Computed values

## monoclinic HfO2 [P21/c], N on O's site, on the O site with 3 Hf neighbours at a mean 2.08 Å, net spin 0 μB at charge +5 and 1 μB at charge +4
HSE06 results
remark: it has rearranged away from the named sites; an unsure charge correction; the host itself traps this carrier about as well
(5+/4+) transition level above the valence band: 0.54 eV
(5+/4+) transition level below the conduction band: 5.18 eV